HgVF6 (R-3) by r2SCAN meta-GGA => calculated E_g 0.8 eV
Cr3H9S2O15 (P1, #1) by r²SCAN+U+rVV10 => magnetic moment 0.0 Bohr magnetons per atom
Rb3Ca2Cl7 (I4/mmm, #139) by r²SCAN+rVV10 => heat of formation -2.6 eV/atom
MgAl2Te4 (P-42m, #111) by r²SCAN+SOC => VB spin splitting 0.00 meV, VB spin-splitting coefficient α 0.09 eV Å, conduction-band spin splitting 11 meV, linear spin-splitting coefficient of the conduction band 0.43 eV Å
SrPd3Sb (Imma, #74) by r2SCAN meta-GGA => 4d orbital population per Pd atom (occupied states) 9.5, palladium 4d band centre (filled states only, Fermi level at zero) -2.80 eV, 5s orbital population per Sb atom (occupied states) 1.5, antimony 5s band centre (filled states only, Fermi level at zero) -10.26 eV, 5p orbital population per Sb atom (occupied states) 3.7, antimony 5p band centre (filled states only, Fermi level at zero) -3.48 eV
Cs3Nd2SmS6 (C2/m, #12) by r²SCAN+rVV10 => heat of formation -2.1 eV/atom
C5H8N2O4S (P21/c) by HSE06 hybrid DFT => calculated E_g 4.8 eV
Sr2CuAu3Ge4 (P-4m2, #115) by r2SCAN meta-GGA => 3d orbital population per Cu atom (occupied states) 9.7, copper 3d band centre (filled states only, Fermi level at zero) -2.90 eV, 5d orbital population per Au atom (occupied states) 9.6, gold 5d band centre (filled states only, Fermi level at zero) -5.23 eV, 4s orbital population per Ge atom (occupied states) 1.7, germanium 4s band centre (filled states only, Fermi level at zero) -8.44 eV
Cu3Au4Zn2 (C2/m, #12) by r2SCAN meta-GGA => 3d orbital population per Cu atom (occupied states) 9.8, copper 3d band centre (filled states only, Fermi level at zero) -2.73 eV, 5d orbital population per Au atom (occupied states) 9.8, gold 5d band centre (filled states only, Fermi level at zero) -5.12 eV, 3d orbital population per Zn atom (occupied states) 10, zinc 3d band centre (filled states only, Fermi level at zero) -7.82 eV
C16H15CdClN2O2S (P-1, #2) by r²SCAN+rVV10 => shear modulus of elasticity 5.4 GPa, E-modulus 14.4 GPa, Poisson coefficient 0.32, density ρ 1.82 g/cm3, bulk modulus under hydrostatic loading 12.3 GPa, universal anisotropy index A^U 3.9
TlPbLaBr6 (P-31c) by r²SCAN+rVV10 => La quadrupolar coupling constant C_Q (absolute value) 6.62 MHz, highest nuclear quadrupole resonance frequency of lanthanum 1.42 MHz, principal EFG component V_zz at the Br site -10.2 ×10²¹ V/m², η_Q(Br) 0.74, Br quadrupolar coupling constant C_Q (absolute value) 76.3 MHz, highest nuclear quadrupole resonance frequency of bromine 41.5 MHz
Fe2Rh5Sn (Pbam, #55) by r2SCAN meta-GGA => magnetic moment 1.2 Bohr magnetons per atom
YTa2Fe9 (R-3m, #166) by r²SCAN+SOC => magnetocrystalline anisotropy K 4.19 MJ/m³, magneto-crystalline anisotropy energy E_MCA 0.48 meV per magnetic atom, μ₀H_K 8.2 T, magnetic hardness parameter κ 1.78, upper limit of the energy product 331 kJ/m³, μ₀M_spin 1.29 T
Ca8Mg2Ir (C2/m, #12) by r2SCAN meta-GGA => mean atomic volume 34 Å³ per atom
NaLi5Cl6 (C2/m) by r2SCAN meta-GGA => m_e* (DOS) 0.47 m_0, effective density of states in the conduction band at 300 K 8e+18 per cm³, energy separation between the two lowest conduction bands 0.58 eV, effective mass of a hole (m*_h) 2.1 m_0, valence-band density-of-states effective mass 8.2 m_0, effective density of states in the valence band at 300 K 5.9e+20 per cm³
ScZn3P3 (P63/mmc, #194) by r2SCAN meta-GGA => elastic constant C11 184 GPa, elastic constant C12 71.2 GPa, elastic constant C13 34.2 GPa, elastic constant C33 149 GPa, elastic constant C44 37.9 GPa
Rb4BiH (Cmcm, #63) by r²SCAN+rVV10 => a-axis hole effective mass 0.68 m_0, hole effective mass along b 2.6 m_0, hole eff. mass (c direction) 3.6 m_0
CaTiO3 (calcium titanium trioxide) (P4mm, #99) by r2SCAN meta-GGA => m_e* (DOS) 1.3 m_0, effective density of states in the conduction band at 300 K 3.6e+19 per cm³, energy separation between the two lowest conduction bands 0.91 eV, effective mass of a hole (m*_h) 1.5 m_0, valence-band density-of-states effective mass 3.0 m_0, effective density of states in the valence band at 300 K 1.3e+20 per cm³
SrAl4O7 (strontium dialuminate) (C2/c, #15) by r2SCAN meta-GGA => elastic constant C46 5.1 GPa
Sr2Zn3 (Cmcm) by r2SCAN meta-GGA => shear modulus of elasticity 11.6 GPa, E-modulus 30.9 GPa, Poisson coefficient 0.33, density ρ 4.45 g/cm3, bulk modulus under hydrostatic loading 30.1 GPa, universal anisotropy index A^U 0.88
Zr3NiRhCuAl3 (P-6, #174) by r2SCAN meta-GGA => nearest-neighbour bond length d(Ni–Al) 2.45 angstrom, nearest-neighbour bond length d(Cu–Al) 2.67 angstrom, nearest-neighbour bond length d(Rh–Al) 2.71 angstrom, nearest-neighbour bond length d(Zr–Rh) 2.74 angstrom
TmCo2Si2 (I4/mmm, #139) by r2SCAN meta-GGA => nearest-neighbour bond length d(Co–Si) 2.24 angstrom, nearest-neighbour bond length d(Tm–Si) 2.97 angstrom
Sr2Pd6BP (R-3m, #166) by r2SCAN meta-GGA => bare conduction-electron plasma energy E_p 2.87 eV, smallest eigenvalue of the unscreened plasma frequency tensor 2.65 eV, ħω of the lowest plasmon 11.67 eV, plasmonic quality factor −ε_1/ε_2 at 633 nm 0.01, solar energy absorption of an opaque layer 46 %, visible transmittance T_vis at a film thickness of 10 nm 35 %
AgGa6Al2 (P-6m2) by r2SCAN meta-GGA => density ρ 6.19 g/cm3
ZnPdF4 (I-4, #82) by HSE06 hybrid DFT => calculated E_g 2.6 eV
Cs4Ce3AgS8 (R-3m) by r²SCAN+rVV10 => magnetic moment 0.1 Bohr magnetons per atom
Y3BSe6 (Cmc21, #36) by r²SCAN+rVV10 => a-axis hole effective mass 0.61 m_0, hole eff. mass (c direction) 1.1 m_0, hole effective mass along b 1.2 m_0
LaScAs2 (R-3m, #166) by r2SCAN meta-GGA => bare plasma frequency ω_pl 1.50 eV, root-mean-square Fermi velocity 4.98 ×10⁵ m/s, product of electrical resistivity ρ and carrier mean free path λ 110 ×10⁻¹⁶ Ω m², smallest intraband plasma frequency 1.48 eV, maximum plasma frequency 1.55 eV, resistivity × MFP along the best axis 105 ×10⁻¹⁶ Ω m²
Co2RhAl8 (Immm) by r2SCAN meta-GGA => Im ε_inter at ħω = 0.5 eV 47, Im ε_inter at ħω = 0.75 eV 57, Im ε_inter at ħω = 1 eV 25, Im ε_inter at ħω = 1.25 eV 17, Im ε_inter at ħω = 1.5 eV 17, Im ε_inter at ħω = 2 eV 17
C19H13N3 (P-1) by r²SCAN+rVV10 => avg. Bader vol. (C) 11.8 Å³, avg. Bader vol. (H) 6.4 Å³, avg. Bader vol. (N) 12.7 Å³
BaW2O6(TeO3) (Pnma, #62) by r²SCAN shifted to the HSE06 gap => E_onset (direct absorption, α = 1/μm) 4.32 eV, calculated absorption threshold measured from the band-gap energy 0.06 eV, E_onset (direct absorption, α = 10/μm) 4.52 eV, coefficient of direct absorption for 589 nm light 0.00 per μm, maximum theoretical PV efficiency for a 0.5-micrometer-thick absorber (direct absorption only) 0.0 %
Hf6AuGa (Pm-3) by r2SCAN meta-GGA => principal EFG component V_zz at the Hf site 21.5 ×10²¹ V/m², η_Q(Hf) 0.58, Hf quadrupolar coupling constant C_Q (absolute value) 1752 MHz, highest nuclear quadrupole resonance frequency of hafnium 362 MHz, principal EFG component V_zz at the Au site 0.00 ×10²¹ V/m², principal EFG component V_zz at the Ga site 0.00 ×10²¹ V/m²